Computed values

According to HSE06, Cl on C's site next to Ga on Si's site in 4H-SiC (space group P63mc) (in its lowest form at each charge) (remark: not checked against measurements) has a change in defect formation energy at -1.5% volumetric strain under hydrostatic deformation, charge state 0 of 339 meV, a change in defect formation energy at +1.5% volumetric strain under hydrostatic deformation, charge state 0 of -334 meV, a ΔE_form (-2% biaxial strain, (001) plane, q = 0) of 914 meV, a ΔE_form (+2% biaxial strain, (001) plane, q = 0) of -958 meV, a formation enthalpy change of the defect in charge state 0 with uniaxial loading along [100] to -1% strain, preferred orientation of 149 meV and a formation enthalpy change of the defect in charge state 0 with uniaxial loading along [100] to +1% strain, preferred orientation of -210 meV.
At the HSE06 level, C on O's site next to Nb on Hf's site in monoclinic HfO2 (space group P21/c) (in its lowest form at each charge) (remark: the supercell may bias an open shell's anisotropy; not checked against measurements) shows a change in defect formation energy at -1.5% volumetric strain under hydrostatic deformation, charge state -2, Fermi level at the VBM of 134 meV, a change in defect formation energy at +1.5% volumetric strain under hydrostatic deformation, charge state -2, Fermi level at the VBM of -93 meV, an E_form(ε_biax = -2%) − E_form(ε_biax = 0), (001) plane, q = -2, E_F = E_V of 294 meV, an E_form(ε_biax = +2%) − E_form(ε_biax = 0), (001) plane, q = -2, E_F = E_V of -209 meV, a change in defect formation energy at -1% strain under uniaxial stress along [100], charge state -2, Fermi level at the VBM of 111 meV and a change in defect formation energy at +1% strain under uniaxial stress along [100], charge state -2, Fermi level at the VBM of -106 meV.
At the HSE06 level, a C dopant on a B site next to a Si dopant on a B site in zincblende BN (energetically preferred configuration in each charge state) (remark: the pair may not be bound; not checked against measurements) shows a change in defect formation energy at -1.5% volumetric strain under hydrostatic deformation, charge state +2, Fermi level at the VBM of 230 meV, a change in defect formation energy at +1.5% volumetric strain under hydrostatic deformation, charge state +2, Fermi level at the VBM of -222 meV, a change in defect formation energy at -2% biaxial strain in the (001) plane, most favorable orientation, charge state +2, Fermi level at the VBM of 679 meV, a change in defect formation energy at +2% biaxial strain in the (001) plane, most favorable orientation, charge state +2, Fermi level at the VBM of -116 meV, a change in defect formation energy at -1% strain under uniaxial stress along [110] for charge state +2, most favorable orientation, Fermi level at the VBM of 219 meV and a change in defect formation energy at +1% strain under uniaxial stress along [110] for charge state +2, most favorable orientation, Fermi level at the VBM of -31 meV.
At the HSE06 level, Tc on Ge's site in diamond-cubic Ge (space group Fd-3m) (in its lowest form at each charge) shows a change in defect formation energy at -1.5% volumetric strain under hydrostatic deformation, charge state 0 of -3 meV, a change in defect formation energy at +1.5% volumetric strain under hydrostatic deformation, charge state 0 of 4 meV, a ΔE_f at -2% biaxial strain in the (001) plane, lowest-energy defect orientation, q = 0 of -47 meV, a formation enthalpy change of the defect in charge state 0 with uniaxial loading along [110] to -1% strain, preferred orientation of -9 meV and a formation enthalpy change of the defect in charge state 0 with uniaxial loading along [110] to +1% strain, preferred orientation of -3 meV.
At the HSE06 level, an O vacancy next to a Si vacancy in Si₂N₂O (space group Cmc2₁, #36) (energetically preferred configuration in each charge state) (remark: not checked against measurements) shows a change in defect formation energy at -1.5% volumetric strain under hydrostatic deformation, charge state -2, Fermi level at the VBM of 137 meV, a change in defect formation energy at +1.5% volumetric strain under hydrostatic deformation, charge state -2, Fermi level at the VBM of -155 meV, an E_form(ε_biax = -2%) − E_form(ε_biax = 0), (001) plane, q = -2, E_F = E_V of 154 meV, an E_form(ε_biax = +2%) − E_form(ε_biax = 0), (001) plane, q = -2, E_F = E_V of -375 meV, a change in defect formation energy at -1% strain under uniaxial stress along [100], charge state -2, Fermi level at the VBM of -17 meV and a change in defect formation energy at +1% strain under uniaxial stress along [100], charge state -2, Fermi level at the VBM of -19 meV.
At the HSE06 level, a La dopant on an Al site next to a Zn dopant on an Al site in sapphire (Al₂O₃) (energetically preferred configuration in each charge state) (remark: not checked against measurements) shows a change in defect formation energy at -1.5% volumetric strain under hydrostatic deformation, charge state -1, Fermi level at the VBM of 558 meV, a change in defect formation energy at +1.5% volumetric strain under hydrostatic deformation, charge state -1, Fermi level at the VBM of -548 meV, an E_form(ε_biax = -2%) − E_form(ε_biax = 0), (001) plane, q = -1, E_F = E_V of 1510 meV, an E_form(ε_biax = +2%) − E_form(ε_biax = 0), (001) plane, q = -1, E_F = E_V of -1637 meV, a change in defect formation energy at -1% strain under uniaxial stress along [100] for charge state -1, most favorable orientation, Fermi level at the VBM of 234 meV and a change in defect formation energy at +1% strain under uniaxial stress along [100] for charge state -1, most favorable orientation, Fermi level at the VBM of -322 meV.
At the HSE06 level, a Cu dopant on a Zn site in zincblende ZnSe (space group F4̄3m, #216) (energetically preferred configuration in each charge state) (remark: not checked against measurements) shows a change in defect formation energy at -1.5% volumetric strain under hydrostatic deformation, charge state -1, Fermi level at the VBM of -28 meV, a change in defect formation energy at +1.5% volumetric strain under hydrostatic deformation, charge state -1, Fermi level at the VBM of 25 meV, a change in defect formation energy at -2% biaxial strain in the (001) plane, most favorable orientation, charge state -1, Fermi level at the VBM of -93 meV, a change in defect formation energy at +2% biaxial strain in the (001) plane, most favorable orientation, charge state -1, Fermi level at the VBM of -72 meV, a change in defect formation energy at -1% strain under uniaxial stress along [110] for charge state -1, most favorable orientation, Fermi level at the VBM of -53 meV and a change in defect formation energy at +1% strain under uniaxial stress along [110] for charge state -1, most favorable orientation, Fermi level at the VBM of -19 meV.
At the HSE06 level, a Cu dopant on a Zn site next to a Si dopant on a Zn site in B4 ZnO (energetically preferred configuration in each charge state) (remark: not checked against measurements) shows a change in defect formation energy at -1.5% volumetric strain under hydrostatic deformation, charge state +1, Fermi level at the VBM of 4 meV, a change in defect formation energy at +1.5% volumetric strain under hydrostatic deformation, charge state +1, Fermi level at the VBM of -13 meV, an E_form(ε_biax = -2%) − E_form(ε_biax = 0), (001) plane, q = +1, E_F = E_V of 15 meV, an E_form(ε_biax = +2%) − E_form(ε_biax = 0), (001) plane, q = +1, E_F = E_V of -74 meV, a change in defect formation energy at -1% strain under uniaxial stress along [100] for charge state +1, most favorable orientation, Fermi level at the VBM of 7 meV and a change in defect formation energy at +1% strain under uniaxial stress along [100] for charge state +1, most favorable orientation, Fermi level at the VBM of -14 meV.
At the HSE06 level, a Sn dopant on a Ga site next to a Ga vacancy in zincblende GaAs (energetically preferred configuration in each charge state) shows a change in defect formation energy at -1.5% volumetric strain under hydrostatic deformation, charge state -2, Fermi level at the VBM of -48 meV, a change in defect formation energy at +1.5% volumetric strain under hydrostatic deformation, charge state -2, Fermi level at the VBM of 32 meV, a change in defect formation energy at -2% biaxial strain in the (001) plane, most favorable orientation, charge state -2, Fermi level at the VBM of -274 meV, a change in defect formation energy at +2% biaxial strain in the (001) plane, most favorable orientation, charge state -2, Fermi level at the VBM of -260 meV, a change in defect formation energy at -1% strain under uniaxial stress along [110] for charge state -2, most favorable orientation, Fermi level at the VBM of -143 meV and a change in defect formation energy at +1% strain under uniaxial stress along [110] for charge state -2, most favorable orientation, Fermi level at the VBM of -63 meV.
According to HSE06, a Si dopant on a B site next to an interstitial H atom in cubic BAs (space group F4̄3m, #216) (energetically preferred configuration in each charge state) (remark: not checked against measurements) has a change in defect formation energy at -1.5% volumetric strain under hydrostatic deformation, charge state 0 of 219 meV, a change in defect formation energy at +1.5% volumetric strain under hydrostatic deformation, charge state 0 of -212 meV, a ΔE_f at -2% biaxial strain in the (001) plane, lowest-energy defect orientation, q = 0 of 440 meV, a ΔE_f at +2% biaxial strain in the (001) plane, lowest-energy defect orientation, q = 0 of -434 meV, a formation enthalpy change of the defect in charge state 0 with uniaxial loading along [110] to -1% strain, preferred orientation of 77 meV and a formation enthalpy change of the defect in charge state 0 with uniaxial loading along [110] to +1% strain, preferred orientation of -139 meV.
At the HSE06 level, a Na dopant on a Cu site next to a Zn dopant on a Cu site in cuprite (Cu₂O) (energetically preferred configuration in each charge state) (remark: not checked against measurements) shows a change in defect formation energy at -1.5% volumetric strain under hydrostatic deformation, charge state -1, Fermi level at the VBM of 72 meV, a change in defect formation energy at +1.5% volumetric strain under hydrostatic deformation, charge state -1, Fermi level at the VBM of -98 meV, a change in defect formation energy at -2% biaxial strain in the (001) plane, most favorable orientation, charge state -1, Fermi level at the VBM of -41 meV, a change in defect formation energy at +2% biaxial strain in the (001) plane, most favorable orientation, charge state -1, Fermi level at the VBM of -169 meV, a change in defect formation energy at -1% strain under uniaxial stress along [110] for charge state -1, most favorable orientation, Fermi level at the VBM of -26 meV and a change in defect formation energy at +1% strain under uniaxial stress along [110] for charge state -1, most favorable orientation, Fermi level at the VBM of -40 meV.
According to HSE06, a N dopant on an O site next to a Zr dopant on a Ga site in monoclinic Ga₂O₃ (energetically preferred configuration in each charge state) (remark: the pair may not be bound; not checked against measurements) has a change in defect formation energy at -1.5% volumetric strain under hydrostatic deformation, charge state +2, Fermi level at the VBM of 185 meV, a change in defect formation energy at +1.5% volumetric strain under hydrostatic deformation, charge state +2, Fermi level at the VBM of -185 meV, an E_form(ε_biax = -2%) − E_form(ε_biax = 0), (001) plane, q = +2, E_F = E_V of 713 meV, an E_form(ε_biax = +2%) − E_form(ε_biax = 0), (001) plane, q = +2, E_F = E_V of -481 meV, a change in defect formation energy at -1% strain under uniaxial stress along [100], charge state +2, Fermi level at the VBM of 132 meV and a change in defect formation energy at +1% strain under uniaxial stress along [100], charge state +2, Fermi level at the VBM of -124 meV.
According to HSE06, a P dopant on a Si site next to an Y dopant on a Zr site in ZrSiO₄ (space group I4₁/amd, #141) (energetically preferred configuration in each charge state) (remark: the supercell may bias an open shell's anisotropy; not checked against measurements) has a change in defect formation energy at -1.5% volumetric strain under hydrostatic deformation, charge state +1, Fermi level at the VBM of 150 meV, a change in defect formation energy at +1.5% volumetric strain under hydrostatic deformation, charge state +1, Fermi level at the VBM of -161 meV, an E_form(ε_biax = -2%) − E_form(ε_biax = 0), (001) plane, q = +1, E_F = E_V of 359 meV, an E_form(ε_biax = +2%) − E_form(ε_biax = 0), (001) plane, q = +1, E_F = E_V of -398 meV, a change in defect formation energy at -1% strain under uniaxial stress along [100] for charge state +1, most favorable orientation, Fermi level at the VBM of 80 meV and a change in defect formation energy at +1% strain under uniaxial stress along [100] for charge state +1, most favorable orientation, Fermi level at the VBM of -118 meV.
At the HSE06 level, a substitutional Au atom next to a substitutional In atom in diamond cubic Si (space group Fd3̄m, #227) (energetically preferred configuration in each charge state) shows a change in defect formation energy at -1.5% volumetric strain under hydrostatic deformation, charge state +1, Fermi level at the VBM of 133 meV, a change in defect formation energy at +1.5% volumetric strain under hydrostatic deformation, charge state +1, Fermi level at the VBM of -131 meV, a change in defect formation energy at -2% biaxial strain in the (001) plane, most favorable orientation, charge state +1, Fermi level at the VBM of 187 meV, a change in defect formation energy at +2% biaxial strain in the (001) plane, most favorable orientation, charge state +1, Fermi level at the VBM of -152 meV, a change in defect formation energy at -1% strain under uniaxial stress along [110] for charge state +1, most favorable orientation, Fermi level at the VBM of 77 meV and a change in defect formation energy at +1% strain under uniaxial stress along [110] for charge state +1, most favorable orientation, Fermi level at the VBM of -91 meV.
At the HSE06 level, a Cd dopant on a Sn site in rutile SnO₂ (energetically preferred configuration in each charge state) (remark: the supercell may bias an open shell's anisotropy; not checked against measurements) shows a change in defect formation energy at -1.5% volumetric strain under hydrostatic deformation, charge state 0 of 75 meV, a change in defect formation energy at +1.5% volumetric strain under hydrostatic deformation, charge state 0 of -78 meV, a ΔE_form (-2% biaxial strain, (001) plane, q = 0) of 72 meV, a ΔE_form (+2% biaxial strain, (001) plane, q = 0) of -83 meV, a change in defect formation energy at -1% strain under uniaxial stress along [100], charge state 0 of 6 meV and a change in defect formation energy at +1% strain under uniaxial stress along [100], charge state 0 of -10 meV.
According to HSE06, an Au dopant on a Ge site in rutile GeO₂ (energetically preferred configuration in each charge state) (remark: the supercell may bias an open shell's anisotropy; not checked against measurements) has a change in defect formation energy at -1.5% volumetric strain under hydrostatic deformation, charge state 0 of 228 meV, a change in defect formation energy at +1.5% volumetric strain under hydrostatic deformation, charge state 0 of -218 meV, a ΔE_form (-2% biaxial strain, (001) plane, q = 0) of 442 meV, a ΔE_form (+2% biaxial strain, (001) plane, q = 0) of -361 meV, a change in defect formation energy at -1% strain under uniaxial stress along [100], charge state 0 of 52 meV and a change in defect formation energy at +1% strain under uniaxial stress along [100], charge state 0 of -59 meV.
At the HSE06 level, a Nb dopant on a Ga site in zincblende GaP (space group F4̄3m, #216) (energetically preferred configuration in each charge state) (remark: not checked against measurements) shows a change in defect formation energy at -1.5% volumetric strain under hydrostatic deformation, charge state +1, Fermi level at the VBM of 70 meV, a change in defect formation energy at +1.5% volumetric strain under hydrostatic deformation, charge state +1, Fermi level at the VBM of -67 meV, a change in defect formation energy at -2% biaxial strain in the (001) plane, most favorable orientation, charge state +1, Fermi level at the VBM of 118 meV, a change in defect formation energy at +2% biaxial strain in the (001) plane, most favorable orientation, charge state +1, Fermi level at the VBM of -9 meV, a change in defect formation energy at -1% strain under uniaxial stress along [110] for charge state +1, most favorable orientation, Fermi level at the VBM of 70 meV and a change in defect formation energy at +1% strain under uniaxial stress along [110] for charge state +1, most favorable orientation, Fermi level at the VBM of 0 meV.
At the HSE06 level, a Fe dopant on a Ga site next to interstitial N in wurtzite GaN (energetically preferred configuration in each charge state) (remark: not checked against measurements) shows a change in defect formation energy at -1.5% volumetric strain under hydrostatic deformation, charge state 0 of 201 meV, a change in defect formation energy at +1.5% volumetric strain under hydrostatic deformation, charge state 0 of -196 meV, a ΔE_form (-2% biaxial strain, (001) plane, q = 0) of 188 meV, a ΔE_form (+2% biaxial strain, (001) plane, q = 0) of -207 meV, a formation enthalpy change of the defect in charge state 0 with uniaxial loading along [100] to -1% strain, preferred orientation of 0 meV and a formation enthalpy change of the defect in charge state 0 with uniaxial loading along [100] to +1% strain, preferred orientation of -50 meV.
At the HSE06 level, an Y dopant on an Al site next to a Zn dopant on an Al site in wurtzite AlN (space group P6₃mc, #186) (energetically preferred configuration in each charge state) (remark: not checked against measurements) shows a change in defect formation energy at -1.5% volumetric strain under hydrostatic deformation, charge state +1, Fermi level at the VBM of 322 meV, a change in defect formation energy at +1.5% volumetric strain under hydrostatic deformation, charge state +1, Fermi level at the VBM of -318 meV, an E_form(ε_biax = -2%) − E_form(ε_biax = 0), (001) plane, q = +1, E_F = E_V of 585 meV, a change in defect formation energy at -1% strain under uniaxial stress along [100] for charge state +1, most favorable orientation, Fermi level at the VBM of 60 meV and a change in defect formation energy at +1% strain under uniaxial stress along [100] for charge state +1, most favorable orientation, Fermi level at the VBM of -138 meV.
At the HSE06 level, B on Be's site next to a vacancy of Be in wurtzite BeO (space group P63mc) (in its lowest form at each charge) (remark: not checked against measurements) shows a change in defect formation energy at -1.5% volumetric strain under hydrostatic deformation, charge state 0 of -6 meV, a change in defect formation energy at +1.5% volumetric strain under hydrostatic deformation, charge state 0 of -3 meV, a ΔE_form (-2% biaxial strain, (001) plane, q = 0) of 41 meV, a ΔE_form (+2% biaxial strain, (001) plane, q = 0) of -104 meV, a formation enthalpy change of the defect in charge state 0 with uniaxial loading along [100] to -1% strain, preferred orientation of 10 meV and a formation enthalpy change of the defect in charge state 0 with uniaxial loading along [100] to +1% strain, preferred orientation of -18 meV.
At the HSE06 level, a Sn dopant on a Zn site in ZnTe (space group F4̄3m, #216) (energetically preferred configuration in each charge state) (remark: not checked against measurements) shows a change in defect formation energy at -1.5% volumetric strain under hydrostatic deformation, charge state 0 of 130 meV, a change in defect formation energy at +1.5% volumetric strain under hydrostatic deformation, charge state 0 of -126 meV, a ΔE_form (-2% biaxial strain, (001) plane, q = 0) of 147 meV, a ΔE_form (+2% biaxial strain, (001) plane, q = 0) of -167 meV, a change in defect formation energy at -1% strain under uniaxial stress along [110], charge state 0 of 32 meV and a change in defect formation energy at +1% strain under uniaxial stress along [110], charge state 0 of -47 meV.
According to HSE06, Pd on Ga's site in CuAu-I ordered InGaAs2 (space group P-4m2) (an ordered alloy, in its lowest form at each charge) (remark: the spin is unsure; not checked against measurements) has a change in defect formation energy at -1.5% volumetric strain under hydrostatic deformation, charge state 0 of -19 meV, a change in defect formation energy at +1.5% volumetric strain under hydrostatic deformation, charge state 0 of 18 meV, a ΔE_form (-2% biaxial strain, (001) plane, q = 0) of 165 meV, a ΔE_form (+2% biaxial strain, (001) plane, q = 0) of -154 meV, a strain-induced shift in formation energy for the lowest-energy defect orientation, uniaxial stress along tetragonal [100], -1% strain, q = 0 of 2 meV and a strain-induced shift in formation energy for the lowest-energy defect orientation, uniaxial stress along tetragonal [100], +1% strain, q = 0 of -72 meV.
According to HSE06, C on O's site next to Ga on Hf's site in HfZrO4 (space group Pc) (an ordered alloy, in its lowest form at each charge) (remark: not checked against measurements) has a change in defect formation energy at -1.5% volumetric strain under hydrostatic deformation, charge state -3, Fermi level at the VBM of 206 meV, a change in defect formation energy at +1.5% volumetric strain under hydrostatic deformation, charge state -3, Fermi level at the VBM of -193 meV, an E_form(ε_biax = -2%) − E_form(ε_biax = 0), (001) plane, q = -3, E_F = E_V of 219 meV, an E_form(ε_biax = +2%) − E_form(ε_biax = 0), (001) plane, q = -3, E_F = E_V of -285 meV, a change in defect formation energy at -1% strain under uniaxial stress along [100], charge state -3, Fermi level at the VBM of -35 meV and a change in defect formation energy at +1% strain under uniaxial stress along [100], charge state -3, Fermi level at the VBM of 28 meV.
At the HSE06 level, a Ca dopant on an Y site next to an interstitial H atom in cubic Y₂O₃ (energetically preferred configuration in each charge state) (remark: not checked against measurements) shows a change in defect formation energy at -1.5% volumetric strain under hydrostatic deformation, charge state 0 of 60 meV, a change in defect formation energy at +1.5% volumetric strain under hydrostatic deformation, charge state 0 of -63 meV, a ΔE_f at -2% biaxial strain in the (001) plane, lowest-energy defect orientation, q = 0 of 2 meV, a ΔE_f at +2% biaxial strain in the (001) plane, lowest-energy defect orientation, q = 0 of -140 meV, a formation enthalpy change of the defect in charge state 0 with uniaxial loading along [110] to -1% strain, preferred orientation of -1 meV and a formation enthalpy change of the defect in charge state 0 with uniaxial loading along [110] to +1% strain, preferred orientation of -39 meV.
At the HSE06 level, a F dopant on an O site next to a Ti dopant on a Zr site in monoclinic ZrO₂ (energetically preferred configuration in each charge state) (remark: not checked against measurements) shows a change in defect formation energy at -1.5% volumetric strain under hydrostatic deformation, charge state +1, Fermi level at the VBM of -103 meV, a change in defect formation energy at +1.5% volumetric strain under hydrostatic deformation, charge state +1, Fermi level at the VBM of 82 meV, an E_form(ε_biax = -2%) − E_form(ε_biax = 0), (001) plane, q = +1, E_F = E_V of -315 meV, an E_form(ε_biax = +2%) − E_form(ε_biax = 0), (001) plane, q = +1, E_F = E_V of 179 meV, a change in defect formation energy at -1% strain under uniaxial stress along [100], charge state +1, Fermi level at the VBM of -52 meV and a change in defect formation energy at +1% strain under uniaxial stress along [100], charge state +1, Fermi level at the VBM of 50 meV.
According to HSE06, Ni on Mg's site in MgO (space group Fm-3m) (in its lowest form at each charge) (remark: the supercell may bias an open shell's anisotropy; not checked against measurements) has a change in defect formation energy at -1.5% volumetric strain under hydrostatic deformation, charge state -1, Fermi level at the VBM of 65 meV, a change in defect formation energy at +1.5% volumetric strain under hydrostatic deformation, charge state -1, Fermi level at the VBM of -64 meV, a change in defect formation energy at -2% biaxial strain in the (001) plane, most favorable orientation, charge state -1, Fermi level at the VBM of -84 meV, a change in defect formation energy at +2% biaxial strain in the (001) plane, most favorable orientation, charge state -1, Fermi level at the VBM of -239 meV, a change in defect formation energy at -1% strain under uniaxial stress along [110] for charge state -1, most favorable orientation, Fermi level at the VBM of -38 meV and a change in defect formation energy at +1% strain under uniaxial stress along [110] for charge state -1, most favorable orientation, Fermi level at the VBM of -97 meV.
At the HSE06 level, a Ru dopant on an In site in zincblende InP (space group F4̄3m, #216) (energetically preferred configuration in each charge state) (remark: the spin is unsure) shows a change in defect formation energy at -1.5% volumetric strain under hydrostatic deformation, charge state -1, Fermi level at the VBM of -104 meV, a change in defect formation energy at +1.5% volumetric strain under hydrostatic deformation, charge state -1, Fermi level at the VBM of 99 meV, a change in defect formation energy at -2% biaxial strain in the (001) plane, most favorable orientation, charge state -1, Fermi level at the VBM of -260 meV, a change in defect formation energy at +2% biaxial strain in the (001) plane, most favorable orientation, charge state -1, Fermi level at the VBM of -133 meV, a change in defect formation energy at -1% strain under uniaxial stress along [110] for charge state -1, most favorable orientation, Fermi level at the VBM of -119 meV and a change in defect formation energy at +1% strain under uniaxial stress along [110] for charge state -1, most favorable orientation, Fermi level at the VBM of -34 meV.
According to HSE06, Zr on Si's site next to interstitial F in α-quartz SiO2 (space group P3221) (in its lowest form at each charge) (remark: not checked against measurements) has a change in defect formation energy at -1.5% volumetric strain under hydrostatic deformation, charge state -1, Fermi level at the VBM of 151 meV, an E_form(ε_biax = -2%) − E_form(ε_biax = 0), (001) plane, q = -1, E_F = E_V of 475 meV and a change in defect formation energy at -1% strain under uniaxial stress along [100] for charge state -1, most favorable orientation, Fermi level at the VBM of 71 meV.
At the HSE06 level, a Ge dopant on an In site next to a N dopant on an O site in bixbyite In₂O₃ (space group Ia3̄, #206) (energetically preferred configuration in each charge state) (remark: not checked against measurements) shows a change in defect formation energy at -1.5% volumetric strain under hydrostatic deformation, charge state 0 of -146 meV, a change in defect formation energy at +1.5% volumetric strain under hydrostatic deformation, charge state 0 of 138 meV, a ΔE_f at -2% biaxial strain in the (001) plane, lowest-energy defect orientation, q = 0 of -200 meV, a ΔE_f at +2% biaxial strain in the (001) plane, lowest-energy defect orientation, q = 0 of 188 meV, a formation enthalpy change of the defect in charge state 0 with uniaxial loading along [110] to -1% strain, preferred orientation of -49 meV and a formation enthalpy change of the defect in charge state 0 with uniaxial loading along [110] to +1% strain, preferred orientation of 13 meV.
At the HSE06 level, an Al dopant on a Si site next to a Si-on-Hf antisite in hafnon (HfSiO₄) (energetically preferred configuration in each charge state) (remark: the pair may not be bound; not checked against measurements) shows a change in defect formation energy at -1.5% volumetric strain under hydrostatic deformation, charge state -3, Fermi level at the VBM of 363 meV, a change in defect formation energy at +1.5% volumetric strain under hydrostatic deformation, charge state -3, Fermi level at the VBM of -387 meV, an E_form(ε_biax = -2%) − E_form(ε_biax = 0), (001) plane, q = -3, E_F = E_V of 434 meV, an E_form(ε_biax = +2%) − E_form(ε_biax = 0), (001) plane, q = -3, E_F = E_V of -562 meV, a change in defect formation energy at -1% strain under uniaxial stress along [100] for charge state -3, most favorable orientation, Fermi level at the VBM of 104 meV and a change in defect formation energy at +1% strain under uniaxial stress along [100] for charge state -3, most favorable orientation, Fermi level at the VBM of -130 meV.